Calculated properties

[PET-MAD-S 1.6 (machine-learned potential)] Cu3N in Pm-3m, -3.6% uniaxial strain along [001]: lowest zone-center optical phonon frequency (negative if imaginary) = 72.55 cm⁻¹
[MACE-MPA-0 (machine-learned potential)] InScO₃ in R-3c: formation energy per atom = -2.57 eV atom⁻¹